Relaxed structures from a DFT study of these cases:
- a 2-atom Pt cluster on W(110), with half a layer of O in threefold hollows (2×1)
- a single Pt adatom on W(110), with half a layer of O in threefold hollows (2×1)
- a 3-atom Pt cluster on W(110), with half a layer of O in threefold hollows (2×1)
- a 4-atom Pt cluster on W(110), with half a layer of O in threefold hollows (2×1)
- a 5-atom Pt cluster on W(110), with half a layer of O in threefold hollows (2×1)
- a 6-atom Pt cluster on W(110), with half a layer of O in threefold hollows (2×1)

They can include metastable forms and reference structures, such as a clean host or a free molecule. Learned potentials proposed many of the starting structures, and made any amorphous part.

A slab (O8Pt3W64), relaxed in r2SCAN+rVV10 with the first 32 atoms held:
75
Lattice="10.9511 0 0 -3.6504 10.3248 0 0 0 26.4" pbc="T T F"
W 0.913 1.291 2
W 3.65 1.291 2
W 6.388 1.291 2
W 9.126 1.291 2
W 0 3.872 2
W 2.738 3.872 2
W 5.476 3.872 2
W 8.213 3.872 2
W -0.913 6.453 2
W 1.825 6.453 2
W 4.563 6.453 2
W 7.301 6.453 2
W -1.825 9.034 2
W 0.913 9.034 2
W 3.65 9.034 2
W 6.388 9.034 2
W 0 0 4.235
W 2.738 0 4.235
W 5.476 0 4.235
W 8.213 0 4.235
W -0.913 2.581 4.235
W 1.825 2.581 4.235
W 4.563 2.581 4.235
W 7.301 2.581 4.235
W -1.825 5.162 4.235
W 0.913 5.162 4.235
W 3.65 5.162 4.235
W 6.388 5.162 4.235
W -2.738 7.744 4.235
W 0 7.744 4.235
W 2.738 7.744 4.235
W 5.476 7.744 4.235
W 3.633 1.297 6.429
W 2.712 3.875 6.43
W 1.811 6.47 6.445
W 0.902 9.05 6.44
W 0.894 1.305 6.491
W 6.376 1.289 6.483
W 9.105 1.3 6.486
W -0.022 3.89 6.505
W 5.464 3.863 6.476
W 8.197 3.878 6.522
W -0.923 6.484 6.497
W 4.564 6.454 6.499
W 7.291 6.46 6.506
W 3.648 9.035 6.496
W 6.378 9.034 6.479
W -1.825 9.06 6.479
W 5.388 0.072 8.635
W 4.45 2.639 8.616
W 3.538 5.229 8.619
W 2.667 7.827 8.646
W 2.765 0.001 8.686
W 10.874 0.096 8.668
W 1.834 2.564 8.685
W 0.924 5.149 8.687
W 0.035 7.75 8.688
W -2.777 7.859 8.725
W 4.593 10.268 8.724
W 7.291 2.51 8.772
W 9.949 2.661 8.768
W 6.345 5.091 8.754
W 9.048 5.273 8.765
W 5.534 7.673 8.779
O 1.346 0.918 9.848
O 6.794 0.83 9.863
O 5.772 3.405 9.857
O 0.517 3.52 9.872
O 4.844 5.99 9.873
O -0.346 6.155 9.876
O 4.092 8.621 9.863
O -1.306 8.736 9.868
Pt 8.576 3.737 10.711
Pt 7.542 6.412 10.662
Pt 8.447 5.287 12.672

A slab (O8Pt3W64), relaxed in r2SCAN+rVV10 with the first 32 atoms held:
75
Lattice="10.9511 0 0 -3.6504 10.3248 0 0 0 26.4" pbc="T T F"
W 0.913 1.291 2
W 3.65 1.291 2
W 6.388 1.291 2
W 9.126 1.291 2
W 0 3.872 2
W 2.738 3.872 2
W 5.476 3.872 2
W 8.213 3.872 2
W -0.913 6.453 2
W 1.825 6.453 2
W 4.563 6.453 2
W 7.301 6.453 2
W -1.825 9.034 2
W 0.913 9.034 2
W 3.65 9.034 2
W 6.388 9.034 2
W 0 0 4.235
W 2.738 0 4.235
W 5.476 0 4.235
W 8.213 0 4.235
W -0.913 2.581 4.235
W 1.825 2.581 4.235
W 4.563 2.581 4.235
W 7.301 2.581 4.235
W -1.825 5.162 4.235
W 0.913 5.162 4.235
W 3.65 5.162 4.235
W 6.388 5.162 4.235
W -2.738 7.744 4.235
W 0 7.744 4.235
W 2.738 7.744 4.235
W 5.476 7.744 4.235
W 6.39 9.029 6.449
W 0.887 1.281 6.493
W 3.607 1.322 6.478
W 6.347 1.315 6.487
W 9.1 1.281 6.451
W -0.008 3.849 6.473
W 2.704 3.898 6.518
W 5.437 3.899 6.505
W 8.2 3.879 6.474
W -0.912 6.451 6.492
W 1.831 6.472 6.462
W 4.569 6.48 6.484
W 7.306 6.46 6.478
W -1.83 9.032 6.489
W 0.899 9.051 6.472
W 3.646 9.066 6.456
W 8.191 0.008 8.713
W 5.386 0.164 8.671
W 9.83 2.532 8.686
W 7.203 2.594 8.677
W 4.379 2.724 8.745
W -1.783 5.119 8.653
W 0.911 5.153 8.683
W 6.411 5.185 8.738
W 3.649 5.41 8.736
W 0.05 7.71 8.657
W 8.18 7.745 8.731
W 5.465 7.803 8.672
W 2.699 7.956 8.67
W -0.913 10.281 8.702
W 7.218 10.284 8.667
W 1.705 2.458 8.768
O 1.337 0.808 9.888
O 9.602 0.901 9.923
O 6.795 0.971 9.872
O 5.901 3.512 9.888
O 7.89 6.056 9.899
O 5.111 6.2 9.91
O -1.274 8.613 9.871
O 4.158 8.722 9.911
Pt -0.122 3.875 10.606
Pt 2.672 3.932 10.582
Pt 1.785 6.559 10.606

A slab (O8Pt3W64), relaxed in RPBE with the first 32 atoms held:
75
Lattice="10.9511 0 0 -3.6504 10.3248 0 0 0 26.4" pbc="T T F"
W 0.913 1.291 2
W 3.65 1.291 2
W 6.388 1.291 2
W 9.126 1.291 2
W 0 3.872 2
W 2.738 3.872 2
W 5.476 3.872 2
W 8.213 3.872 2
W -0.913 6.453 2
W 1.825 6.453 2
W 4.563 6.453 2
W 7.301 6.453 2
W -1.825 9.034 2
W 0.913 9.034 2
W 3.65 9.034 2
W 6.388 9.034 2
W 0 0 4.235
W 2.738 0 4.235
W 5.476 0 4.235
W 8.213 0 4.235
W -0.913 2.581 4.235
W 1.825 2.581 4.235
W 4.563 2.581 4.235
W 7.301 2.581 4.235
W -1.825 5.162 4.235
W 0.913 5.162 4.235
W 3.65 5.162 4.235
W 6.388 5.162 4.235
W -2.738 7.744 4.235
W 0 7.744 4.235
W 2.738 7.744 4.235
W 5.476 7.744 4.235
W 0.888 1.304 6.548
W 3.629 1.295 6.462
W 6.379 1.289 6.526
W -0.021 3.892 6.541
W 2.714 3.881 6.464
W 5.464 3.868 6.516
W -0.926 6.474 6.548
W 1.806 6.47 6.472
W 4.559 6.459 6.539
W 0.895 9.044 6.466
W 3.642 9.035 6.531
W 6.368 9.047 6.546
W -1.84 9.052 6.535
W 9.107 1.302 6.574
W 8.197 3.883 6.563
W 7.291 6.463 6.56
W 5.379 0.084 8.697
W 4.448 2.665 8.682
W 3.536 5.247 8.695
W 2.649 7.847 8.71
W 10.893 0.072 8.842
W 1.836 2.571 8.752
W 6.328 5.141 8.841
W 0.918 5.155 8.752
W 0.015 7.739 8.762
W 5.475 7.734 8.849
W 8.128 7.858 8.826
W -0.893 10.316 8.754
W 7.246 2.581 8.862
W 9.961 2.69 8.875
W 9.057 5.233 8.866
W 4.545 10.312 8.881
O 1.461 0.943 9.995
O 6.679 0.87 10
O 5.745 3.453 9.993
O 0.601 3.563 10.015
O 4.833 6.048 9.982
O -0.343 6.144 10.004
O 4.023 8.615 10.018
O -1.308 8.709 9.999
Pt 7.639 6.241 10.836
Pt 9.577 1.044 10.903
Pt 8.616 3.626 10.952

A slab (O8Pt3W64), relaxed in PBEsol with the first 32 atoms held:
75
Lattice="10.9511 0 0 -3.6504 10.3248 0 0 0 26.4" pbc="T T F"
W 0.913 1.291 2
W 3.65 1.291 2
W 6.388 1.291 2
W 9.126 1.291 2
W 0 3.872 2
W 2.738 3.872 2
W 5.476 3.872 2
W 8.213 3.872 2
W -0.913 6.453 2
W 1.825 6.453 2
W 4.563 6.453 2
W 7.301 6.453 2
W -1.825 9.034 2
W 0.913 9.034 2
W 3.65 9.034 2
W 6.388 9.034 2
W 0 0 4.235
W 2.738 0 4.235
W 5.476 0 4.235
W 8.213 0 4.235
W -0.913 2.581 4.235
W 1.825 2.581 4.235
W 4.563 2.581 4.235
W 7.301 2.581 4.235
W -1.825 5.162 4.235
W 0.913 5.162 4.235
W 3.65 5.162 4.235
W 6.388 5.162 4.235
W -2.738 7.744 4.235
W 0 7.744 4.235
W 2.738 7.744 4.235
W 5.476 7.744 4.235
W 3.628 1.295 6.414
W 2.716 3.882 6.416
W 1.808 6.472 6.422
W 0.895 9.046 6.417
W 0.887 1.308 6.487
W 6.377 1.287 6.467
W 9.106 1.303 6.513
W -0.017 3.898 6.471
W 5.462 3.865 6.458
W 8.196 3.883 6.5
W -0.926 6.48 6.481
W 4.558 6.457 6.483
W 7.29 6.465 6.501
W 3.641 9.033 6.472
W 6.367 9.047 6.487
W -1.841 9.057 6.474
W 5.377 0.082 8.6
W 1.834 2.569 8.649
W 4.449 2.663 8.588
W 0.917 5.155 8.645
W 3.538 5.248 8.601
W 2.652 7.846 8.612
W 10.893 0.076 8.729
W 7.243 2.568 8.74
W 9.975 2.713 8.739
W 6.321 5.126 8.719
W 9.071 5.246 8.731
W 0.014 7.74 8.655
W 5.48 7.723 8.738
W 8.134 7.876 8.716
W -0.898 10.316 8.653
W 4.54 10.297 8.758
O 4.861 6.047 9.841
O 1.44 0.938 9.853
O 6.7 0.865 9.853
O 5.769 3.45 9.851
O 0.584 3.558 9.867
O -0.356 6.14 9.855
O 4.037 8.613 9.87
O -1.31 8.704 9.858
Pt 7.647 6.225 10.645
Pt 9.541 1.103 10.699
Pt 8.607 3.651 10.752

A slab (O8Pt3W64), relaxed in RPBE with the first 32 atoms held:
75
Lattice="10.9511 0 0 -3.6504 10.3248 0 0 0 26.4" pbc="T T F"
W 0.913 1.291 2
W 3.65 1.291 2
W 6.388 1.291 2
W 9.126 1.291 2
W 0 3.872 2
W 2.738 3.872 2
W 5.476 3.872 2
W 8.213 3.872 2
W -0.913 6.453 2
W 1.825 6.453 2
W 4.563 6.453 2
W 7.301 6.453 2
W -1.825 9.034 2
W 0.913 9.034 2
W 3.65 9.034 2
W 6.388 9.034 2
W 0 0 4.235
W 2.738 0 4.235
W 5.476 0 4.235
W 8.213 0 4.235
W -0.913 2.581 4.235
W 1.825 2.581 4.235
W 4.563 2.581 4.235
W 7.301 2.581 4.235
W -1.825 5.162 4.235
W 0.913 5.162 4.235
W 3.65 5.162 4.235
W 6.388 5.162 4.235
W -2.738 7.744 4.235
W 0 7.744 4.235
W 2.738 7.744 4.235
W 5.476 7.744 4.235
W 0.891 1.303 6.536
W 3.631 1.298 6.469
W 6.377 1.293 6.53
W 9.103 1.303 6.533
W 2.71 3.876 6.469
W 5.465 3.867 6.524
W -0.926 6.479 6.549
W 1.809 6.472 6.486
W 4.563 6.456 6.545
W 3.647 9.037 6.542
W 6.375 9.036 6.525
W -1.828 9.056 6.526
W 0.9 9.051 6.482
W -0.025 3.888 6.554
W 8.196 3.882 6.576
W 7.29 6.461 6.559
W 5.382 0.078 8.714
W 4.443 2.644 8.693
W 3.531 5.234 8.693
W 2.662 7.833 8.726
W 2.752 0.008 8.767
W 10.867 0.101 8.751
W 1.823 2.572 8.764
W 0.915 5.158 8.766
W 0.025 7.758 8.769
W 8.165 7.861 8.818
W 4.578 10.281 8.812
W 7.277 2.525 8.867
W 9.944 2.667 8.867
W 6.333 5.105 8.853
W 9.043 5.276 8.878
W 5.518 7.686 8.867
O 6.78 0.836 9.99
O 1.343 0.925 9.969
O 5.747 3.408 9.984
O 0.531 3.533 9.998
O 4.818 5.998 9.996
O -0.326 6.17 10.005
O 4.081 8.633 9.991
O -1.299 8.746 9.993
Pt 7.538 6.421 10.816
Pt 8.58 3.729 10.871
Pt 8.374 5.265 12.901

A slab (O8Pt3W64), relaxed in PBEsol with the first 32 atoms held:
75
Lattice="10.9511 0 0 -3.6504 10.3248 0 0 0 26.4" pbc="T T F"
W 0.913 1.291 2
W 3.65 1.291 2
W 6.388 1.291 2
W 9.126 1.291 2
W 0 3.872 2
W 2.738 3.872 2
W 5.476 3.872 2
W 8.213 3.872 2
W -0.913 6.453 2
W 1.825 6.453 2
W 4.563 6.453 2
W 7.301 6.453 2
W -1.825 9.034 2
W 0.913 9.034 2
W 3.65 9.034 2
W 6.388 9.034 2
W 0 0 4.235
W 2.738 0 4.235
W 5.476 0 4.235
W 8.213 0 4.235
W -0.913 2.581 4.235
W 1.825 2.581 4.235
W 4.563 2.581 4.235
W 7.301 2.581 4.235
W -1.825 5.162 4.235
W 0.913 5.162 4.235
W 3.65 5.162 4.235
W 6.388 5.162 4.235
W -2.738 7.744 4.235
W 0 7.744 4.235
W 2.738 7.744 4.235
W 5.476 7.744 4.235
W 3.631 1.299 6.417
W 2.709 3.877 6.419
W 1.81 6.472 6.434
W 0.901 9.052 6.429
W 0.89 1.308 6.476
W 6.374 1.288 6.468
W 9.103 1.302 6.475
W -0.026 3.891 6.491
W 5.461 3.863 6.463
W 8.195 3.881 6.512
W -0.925 6.487 6.482
W 4.562 6.454 6.488
W 7.29 6.462 6.498
W 3.646 9.035 6.482
W 6.376 9.037 6.47
W -1.826 9.063 6.463
W 5.387 0.078 8.612
W 10.872 0.11 8.648
W 4.444 2.643 8.594
W 3.533 5.235 8.599
W 2.667 7.834 8.624
W 2.753 0.009 8.658
W 7.274 2.514 8.743
W 1.819 2.571 8.659
W 9.943 2.671 8.749
W 6.33 5.09 8.729
W 0.912 5.155 8.662
W 9.05 5.291 8.742
W 0.025 7.756 8.661
W -2.776 7.877 8.701
W 4.582 10.271 8.7
W 5.526 7.675 8.758
O 6.795 0.832 9.841
O 1.353 0.925 9.827
O 5.772 3.404 9.837
O 4.094 8.624 9.843
O -1.299 8.743 9.846
O 0.512 3.528 9.852
O 4.851 5.993 9.853
O -0.343 6.164 9.855
Pt 7.538 6.413 10.623
Pt 8.557 3.754 10.676
Pt 8.396 5.279 12.645

A slab (O8Pt4W64), relaxed in r2SCAN+rVV10 with the first 32 atoms held:
76
Lattice="10.9511 0 0 -3.6504 10.3248 0 0 0 26.4" pbc="T T F"
W 0.913 1.291 2
W 3.65 1.291 2
W 6.388 1.291 2
W 9.126 1.291 2
W 0 3.872 2
W 2.738 3.872 2
W 5.476 3.872 2
W 8.213 3.872 2
W -0.913 6.453 2
W 1.825 6.453 2
W 4.563 6.453 2
W 7.301 6.453 2
W -1.825 9.034 2
W 0.913 9.034 2
W 3.65 9.034 2
W 6.388 9.034 2
W 0 0 4.235
W 2.738 0 4.235
W 5.476 0 4.235
W 8.213 0 4.235
W -0.913 2.581 4.235
W 1.825 2.581 4.235
W 4.563 2.581 4.235
W 7.301 2.581 4.235
W -1.825 5.162 4.235
W 0.913 5.162 4.235
W 3.65 5.162 4.235
W 6.388 5.162 4.235
W -2.738 7.744 4.235
W 0 7.744 4.235
W 2.738 7.744 4.235
W 5.476 7.744 4.235
W 3.639 1.302 6.429
W 2.718 3.878 6.426
W 1.805 6.463 6.431
W 0.905 9.051 6.438
W 0.909 1.322 6.481
W 6.386 1.279 6.49
W 9.111 1.297 6.504
W -0.023 3.898 6.514
W 5.471 3.859 6.488
W 8.198 3.878 6.534
W 4.558 6.44 6.482
W -0.929 6.488 6.494
W 7.284 6.463 6.522
W 3.655 9.029 6.507
W 6.381 9.043 6.523
W -1.832 9.067 6.495
W 5.402 0.078 8.633
W 4.467 2.629 8.622
W 3.53 5.221 8.609
W 2.642 7.807 8.625
W 2.775 0.007 8.685
W -0.047 0.187 8.711
W 1.851 2.576 8.681
W 0.929 5.146 8.69
W 0.026 7.742 8.678
W 7.312 2.475 8.786
W 9.972 2.66 8.772
W 6.364 5.063 8.785
W 9.05 5.311 8.761
W 5.463 7.588 8.792
W 8.169 7.848 8.75
W 4.631 10.219 8.792
O 6.809 0.812 9.886
O 1.462 0.981 9.89
O 5.783 3.379 9.866
O 0.518 3.526 9.877
O 4.84 5.933 9.894
O -0.332 6.154 9.885
O 3.962 8.533 9.883
O -1.27 8.736 9.87
Pt 6.673 8.964 10.622
Pt 8.561 3.771 10.711
Pt 7.587 6.346 10.768
Pt 8.46 5.186 12.771

A slab (O8Pt4W64), relaxed in r2SCAN+rVV10 with the first 32 atoms held:
76
Lattice="10.9511 0 0 -3.6504 10.3248 0 0 0 26.4" pbc="T T F"
W 0.913 1.291 2
W 3.65 1.291 2
W 6.388 1.291 2
W 9.126 1.291 2
W 0 3.872 2
W 2.738 3.872 2
W 5.476 3.872 2
W 8.213 3.872 2
W -0.913 6.453 2
W 1.825 6.453 2
W 4.563 6.453 2
W 7.301 6.453 2
W -1.825 9.034 2
W 0.913 9.034 2
W 3.65 9.034 2
W 6.388 9.034 2
W 0 0 4.235
W 2.738 0 4.235
W 5.476 0 4.235
W 8.213 0 4.235
W -0.913 2.581 4.235
W 1.825 2.581 4.235
W 4.563 2.581 4.235
W 7.301 2.581 4.235
W -1.825 5.162 4.235
W 0.913 5.162 4.235
W 3.65 5.162 4.235
W 6.388 5.162 4.235
W -2.738 7.744 4.235
W 0 7.744 4.235
W 2.738 7.744 4.235
W 5.476 7.744 4.235
W 3.631 1.306 6.435
W 2.729 3.885 6.426
W 1.812 6.466 6.425
W 0.886 9.049 6.428
W 0.9 1.312 6.513
W 6.388 1.293 6.492
W 9.122 1.301 6.501
W 0.005 3.902 6.464
W 5.468 3.87 6.479
W 8.196 3.876 6.476
W 4.557 6.447 6.481
W -0.931 6.488 6.494
W 7.288 6.461 6.529
W 3.643 9.027 6.47
W 6.376 9.036 6.51
W -1.852 9.054 6.525
W 5.355 0.078 8.616
W 4.496 2.675 8.624
W 3.572 5.241 8.619
W 2.623 7.826 8.612
W 1.867 2.586 8.683
W -0.956 2.727 8.689
W 0.954 5.165 8.669
W 9.101 5.198 8.681
W 0.007 7.735 8.684
W -0.901 10.303 8.692
W 4.516 10.261 8.742
W 10.858 0.036 8.766
W 7.333 2.52 8.759
W 6.394 5.101 8.773
W 5.444 7.713 8.766
W 8.085 7.814 8.876
O 6.685 0.823 9.866
O 1.551 1.03 9.941
O 5.884 3.408 9.888
O 0.545 3.561 9.867
O 4.909 5.991 9.893
O -0.364 6.101 9.86
O 3.961 8.621 9.873
O -1.261 8.696 9.937
Pt 9.365 1.297 10.619
Pt 7.947 5.847 10.776
Pt 6.424 7.817 11.175
Pt -3.392 9.969 11.277

A slab (O8Pt4W64), relaxed in r2SCAN+rVV10 with the first 32 atoms held:
76
Lattice="10.9511 0 0 -3.6504 10.3248 0 0 0 26.4" pbc="T T F"
W 0.913 1.291 2
W 3.65 1.291 2
W 6.388 1.291 2
W 9.126 1.291 2
W 0 3.872 2
W 2.738 3.872 2
W 5.476 3.872 2
W 8.213 3.872 2
W -0.913 6.453 2
W 1.825 6.453 2
W 4.563 6.453 2
W 7.301 6.453 2
W -1.825 9.034 2
W 0.913 9.034 2
W 3.65 9.034 2
W 6.388 9.034 2
W 0 0 4.235
W 2.738 0 4.235
W 5.476 0 4.235
W 8.213 0 4.235
W -0.913 2.581 4.235
W 1.825 2.581 4.235
W 4.563 2.581 4.235
W 7.301 2.581 4.235
W -1.825 5.162 4.235
W 0.913 5.162 4.235
W 3.65 5.162 4.235
W 6.388 5.162 4.235
W -2.738 7.744 4.235
W 0 7.744 4.235
W 2.738 7.744 4.235
W 5.476 7.744 4.235
W 3.636 1.299 6.429
W 2.717 3.875 6.423
W 1.804 6.461 6.426
W 0.899 9.05 6.435
W 0.903 1.313 6.483
W 6.381 1.288 6.487
W 9.111 1.295 6.5
W -0.024 3.891 6.506
W 5.468 3.866 6.484
W 8.196 3.878 6.526
W 4.553 6.445 6.472
W -0.931 6.482 6.49
W 7.284 6.46 6.513
W 3.647 9.038 6.495
W 6.378 9.041 6.511
W -1.837 9.062 6.492
W 5.396 0.085 8.633
W 4.465 2.65 8.624
W 3.539 5.23 8.607
W 2.638 7.816 8.619
W 2.767 0.012 8.681
W 10.89 0.137 8.733
W 1.846 2.576 8.677
W 0.93 5.152 8.681
W 0.02 7.745 8.672
W 8.163 7.834 8.747
W 7.301 2.52 8.782
W 9.969 2.655 8.762
W 6.36 5.128 8.775
W 9.056 5.287 8.763
W 5.438 7.667 8.751
W 4.598 10.273 8.766
O 6.783 0.851 9.883
O 1.425 0.972 9.882
O 5.78 3.429 9.859
O 0.52 3.525 9.869
O 4.843 5.997 9.874
O -0.337 6.151 9.877
O 3.953 8.591 9.865
O -1.272 8.734 9.862
Pt 8.588 3.742 10.725
Pt 6.716 8.865 10.658
Pt 7.646 6.299 10.797
Pt 8.473 5.117 12.808

A slab (O8Pt4W64), relaxed in r2SCAN+rVV10 with the first 32 atoms held:
76
Lattice="10.9511 0 0 -3.6504 10.3248 0 0 0 26.4" pbc="T T F"
W 0.913 1.291 2
W 3.65 1.291 2
W 6.388 1.291 2
W 9.126 1.291 2
W 0 3.872 2
W 2.738 3.872 2
W 5.476 3.872 2
W 8.213 3.872 2
W -0.913 6.453 2
W 1.825 6.453 2
W 4.563 6.453 2
W 7.301 6.453 2
W -1.825 9.034 2
W 0.913 9.034 2
W 3.65 9.034 2
W 6.388 9.034 2
W 0 0 4.235
W 2.738 0 4.235
W 5.476 0 4.235
W 8.213 0 4.235
W -0.913 2.581 4.235
W 1.825 2.581 4.235
W 4.563 2.581 4.235
W 7.301 2.581 4.235
W -1.825 5.162 4.235
W 0.913 5.162 4.235
W 3.65 5.162 4.235
W 6.388 5.162 4.235
W -2.738 7.744 4.235
W 0 7.744 4.235
W 2.738 7.744 4.235
W 5.476 7.744 4.235
W 3.636 1.3 6.428
W 2.717 3.875 6.424
W 1.804 6.462 6.426
W 0.899 9.05 6.435
W 0.904 1.314 6.483
W 6.381 1.287 6.488
W 9.111 1.296 6.5
W -0.023 3.891 6.506
W 5.468 3.866 6.484
W 8.196 3.878 6.526
W 4.553 6.445 6.472
W -0.931 6.482 6.491
W 7.284 6.461 6.513
W 3.647 9.037 6.496
W 6.378 9.042 6.511
W -1.837 9.062 6.493
W 5.396 0.085 8.633
W 4.465 2.648 8.624
W 3.537 5.231 8.606
W 2.638 7.815 8.62
W 2.767 0.011 8.68
W 10.889 0.138 8.732
W 1.846 2.576 8.677
W 0.93 5.151 8.68
W 0.02 7.744 8.673
W 8.162 7.832 8.748
W 7.301 2.519 8.782
W 9.969 2.653 8.763
W 6.359 5.127 8.773
W 9.054 5.287 8.764
W 5.439 7.665 8.752
W 4.599 10.271 8.767
O 6.785 0.85 9.883
O 1.427 0.971 9.882
O 5.78 3.429 9.859
O 0.519 3.527 9.869
O 4.843 5.996 9.875
O -0.336 6.151 9.878
O 3.952 8.59 9.866
O -1.274 8.735 9.862
Pt 8.591 3.738 10.725
Pt 6.713 8.868 10.658
Pt 7.645 6.3 10.797
Pt 8.491 5.123 12.802

A slab (O8Pt4W64), relaxed in r2SCAN+rVV10 with the first 32 atoms held:
76
Lattice="10.9511 0 0 -3.6504 10.3248 0 0 0 26.4" pbc="T T F"
W 0.913 1.291 2
W 3.65 1.291 2
W 6.388 1.291 2
W 9.126 1.291 2
W 0 3.872 2
W 2.738 3.872 2
W 5.476 3.872 2
W 8.213 3.872 2
W -0.913 6.453 2
W 1.825 6.453 2
W 4.563 6.453 2
W 7.301 6.453 2
W -1.825 9.034 2
W 0.913 9.034 2
W 3.65 9.034 2
W 6.388 9.034 2
W 0 0 4.235
W 2.738 0 4.235
W 5.476 0 4.235
W 8.213 0 4.235
W -0.913 2.581 4.235
W 1.825 2.581 4.235
W 4.563 2.581 4.235
W 7.301 2.581 4.235
W -1.825 5.162 4.235
W 0.913 5.162 4.235
W 3.65 5.162 4.235
W 6.388 5.162 4.235
W -2.738 7.744 4.235
W 0 7.744 4.235
W 2.738 7.744 4.235
W 5.476 7.744 4.235
W 1.826 6.452 6.425
W 0.907 9.041 6.45
W 0.9 1.316 6.516
W 3.647 1.302 6.473
W 6.369 1.26 6.485
W 9.124 1.289 6.509
W 5.47 3.842 6.484
W -0.002 3.911 6.49
W 2.753 3.863 6.462
W 8.214 3.888 6.477
W 4.569 6.428 6.507
W -0.908 6.494 6.481
W 7.296 6.463 6.515
W 3.649 8.989 6.457
W 6.384 9.042 6.478
W -1.831 9.072 6.456
W 1.794 10.278 8.612
W 2.738 0.004 8.706
W 7.333 2.457 8.67
W 1.831 2.606 8.678
W -0.953 2.813 8.743
W 6.41 4.965 8.711
W 0.951 5.171 8.682
W 3.606 5.186 8.672
W -1.856 5.316 8.714
W 0.023 7.719 8.665
W 2.689 7.717 8.668
W 5.543 7.701 8.723
W -2.763 7.98 8.685
W 4.528 10.142 8.688
W 10.873 0.12 8.752
W 4.55 2.566 8.859
O 4.162 0.836 9.949
O 1.391 0.974 9.879
O 0.532 3.562 9.905
O 4.896 4.261 9.918
O -0.389 6.122 9.884
O 4.091 6.827 9.852
O -1.274 8.689 9.901
O 3.072 9.295 9.872
Pt 8.962 1.303 10.531
Pt 7.341 6.5 10.538
Pt 8.064 3.887 10.678
Pt 6.29 1.882 10.914

A slab (O8Pt4W64), relaxed in RPBE with the first 32 atoms held:
76
Lattice="10.9511 0 0 -3.6504 10.3248 0 0 0 26.4" pbc="T T F"
W 0.913 1.291 2
W 3.65 1.291 2
W 6.388 1.291 2
W 9.126 1.291 2
W 0 3.872 2
W 2.738 3.872 2
W 5.476 3.872 2
W 8.213 3.872 2
W -0.913 6.453 2
W 1.825 6.453 2
W 4.563 6.453 2
W 7.301 6.453 2
W -1.825 9.034 2
W 0.913 9.034 2
W 3.65 9.034 2
W 6.388 9.034 2
W 0 0 4.235
W 2.738 0 4.235
W 5.476 0 4.235
W 8.213 0 4.235
W -0.913 2.581 4.235
W 1.825 2.581 4.235
W 4.563 2.581 4.235
W 7.301 2.581 4.235
W -1.825 5.162 4.235
W 0.913 5.162 4.235
W 3.65 5.162 4.235
W 6.388 5.162 4.235
W -2.738 7.744 4.235
W 0 7.744 4.235
W 2.738 7.744 4.235
W 5.476 7.744 4.235
W 0.891 1.306 6.544
W 3.63 1.299 6.458
W 6.379 1.293 6.525
W -0.021 3.888 6.543
W 2.717 3.88 6.459
W 5.466 3.874 6.524
W -0.934 6.469 6.543
W 1.804 6.461 6.459
W 4.554 6.455 6.524
W -1.846 9.05 6.543
W 0.892 9.043 6.458
W 3.642 9.036 6.525
W 9.109 1.303 6.573
W 8.197 3.885 6.573
W 7.284 6.466 6.573
W 6.372 9.047 6.572
W 5.374 0.096 8.686
W 1.846 2.569 8.744
W 4.462 2.678 8.687
W 0.933 5.15 8.744
W 3.55 5.259 8.687
W 0.02 7.731 8.744
W 2.636 7.84 8.685
W -0.893 10.312 8.744
W 8.167 0.012 8.872
W 10.894 0.085 8.874
W 7.255 2.594 8.871
W 9.982 2.664 8.875
W 6.344 5.176 8.871
W 9.069 5.246 8.875
W 5.431 7.757 8.871
W 8.156 7.826 8.875
O 6.66 0.887 10.001
O 1.509 0.97 10.004
O 5.749 3.468 10.001
O 0.598 3.552 10.005
O 4.836 6.049 10.001
O -0.315 6.134 10.005
O 3.924 8.627 10.001
O -1.229 8.714 10.005
Pt 9.547 0.994 10.946
Pt 8.633 3.575 10.947
Pt 7.72 6.156 10.947
Pt 6.808 8.737 10.944

A slab (O8Pt4W64), relaxed in PBEsol with the first 32 atoms held:
76
Lattice="10.9511 0 0 -3.6504 10.3248 0 0 0 26.4" pbc="T T F"
W 0.913 1.291 2
W 3.65 1.291 2
W 6.388 1.291 2
W 9.126 1.291 2
W 0 3.872 2
W 2.738 3.872 2
W 5.476 3.872 2
W 8.213 3.872 2
W -0.913 6.453 2
W 1.825 6.453 2
W 4.563 6.453 2
W 7.301 6.453 2
W -1.825 9.034 2
W 0.913 9.034 2
W 3.65 9.034 2
W 6.388 9.034 2
W 0 0 4.235
W 2.738 0 4.235
W 5.476 0 4.235
W 8.213 0 4.235
W -0.913 2.581 4.235
W 1.825 2.581 4.235
W 4.563 2.581 4.235
W 7.301 2.581 4.235
W -1.825 5.162 4.235
W 0.913 5.162 4.235
W 3.65 5.162 4.235
W 6.388 5.162 4.235
W -2.738 7.744 4.235
W 0 7.744 4.235
W 2.738 7.744 4.235
W 5.476 7.744 4.235
W 3.627 1.306 6.426
W 0.005 3.904 6.443
W 2.727 3.887 6.412
W 1.81 6.469 6.412
W 0.88 9.048 6.42
W 0.894 1.311 6.501
W 6.386 1.289 6.481
W 9.121 1.301 6.495
W 5.469 3.869 6.463
W 8.196 3.874 6.465
W 4.556 6.446 6.468
W -0.934 6.488 6.479
W 7.284 6.461 6.519
W 3.642 9.024 6.457
W 6.374 9.037 6.506
W -1.859 9.055 6.511
W 5.346 0.081 8.598
W 4.497 2.679 8.596
W 0.946 5.174 8.64
W 3.57 5.242 8.594
W 2.618 7.825 8.592
W 7.325 2.511 8.738
W 1.861 2.594 8.653
W -0.937 2.753 8.662
W -1.841 5.211 8.651
W -0.007 7.742 8.662
W 4.496 10.242 8.72
W -0.919 10.307 8.672
W 10.849 0.046 8.763
W 6.384 5.102 8.752
W 5.434 7.705 8.753
W 8.095 7.816 8.853
O 6.688 0.812 9.849
O 0.562 3.576 9.846
O -0.369 6.101 9.838
O 1.58 1.057 9.933
O 5.888 3.399 9.864
O 4.905 5.984 9.863
O 3.958 8.605 9.854
O -1.267 8.703 9.916
Pt 9.307 1.358 10.565
Pt 7.936 5.819 10.757
Pt 6.57 7.885 11.093
Pt -3.438 10.115 11.295
